{"compound": "dimerized Si(100) (2×1) with a monolayer of F, one on each dimer atom", "system": "Cl atom (in Cl2HSi; bonded to Si; one of 2 alike) of reacted SiHCl3 (split into Cl2FHSi (with F from the slab, with no bond to the surface) and Cl (on Si)), surface coverage 0.85 nm⁻²", "method": "HSE06 ΔSCF on r²SCAN+rVV10 geometries", "remark": "its lab check passed, but had no case like this; other products may be lower", "BE(Cl 2p3/2) relative to E_vac of the surface prior to adsorption (single-line experimental calibration) [eV]": 205.90}
{"compound": "hydroxylated α-cristobalite SiO₂(101) (single silanols, 4.9 OH/nm²)", "system": "Cl atom (in Cl3H2HfO3Si; bonded to Hf; one of 3 alike) of the adsorbed product of the step Si-O-H* + HfCl4 → Si-O-HfCl3* + HCl (earlier: SiCl4 binds at O-H and loses Cl as HCl, then H2O replaces the grafted group's Cl with OH, releasing HCl (three times)), surface coverage 0.61 nm⁻²", "method": "HSE06 ΔSCF on r²SCAN+rVV10 geometries", "remark": "its lab check passed, but had no case like this; the product may have lower forms", "BE(Cl 2p3/2) relative to E_vac of the surface prior to adsorption (single-line experimental calibration) [eV]": 204.57}